GFN1-xTB (tight binding) predicts that a neutral Ge vacancy (site 2 of 3) in SnSi3CGe3 in P3m1 (32-atom cell) has a DOS within ~0.4 eV of EF of 0.254 states/eV per atom.
DFT (PBE) predicts that hexagonal Be (beryllium) in P63/mmc has a DOS within ~0.4 eV of EF of 0.066 states/eV per atom.
DFT-LDA gives a Ge atom occupying an Al lattice site (Ge_Al) in orthorhombic Al2 Zn1 in Immm (on 1 of 18 sublattice sites) a DOS within ~0.4 eV of EF of 0.337 states/eV per atom.
DFT (PBEsol) gives Sn substituting for Al in RuCuAl2 in P4/mmm (1 in 16) a DOS within ~0.4 eV of EF of 0.302 states/eV per atom.
DFT (PBEsol) gives TiNbN2 in Pmm2 a DOS within ~0.4 eV of EF of 0.559 states/eV per atom.
rev-vdW-DF2 predicts that TaW2MoSe8 in Pmm2 has a DOS within ~0.4 eV of EF of 0.347 states/eV per atom.
DFT (PBE) gives Te substituting for P (site 1 of 2) in Mn2P in P-62m (1 in 9) a DOS within ~0.4 eV of EF of 0.867 states/eV per atom, an electron spin polarization in an energy window around EF of 24.25 %, a net μ_spin per cell of 32.34 Bohr magnetons and a maximum spin magnetic moment on a single atom of 2.721 Bohr magnetons.
rSCAN predicts that a Cu atom occupying a Fe lattice site (Cu_Fe) in tetragonal Co2 Fe1 Ni1 in P4/mmm (dopant: Cu, 25%) has a DOS within ~0.4 eV of EF of 0.785 states/eV per atom, an electron spin polarization in an energy window around EF of -66.86 %, a net μ_spin per cell of 24.99 Bohr magnetons and a maximum spin magnetic moment on a single atom of 2.909 Bohr magnetons.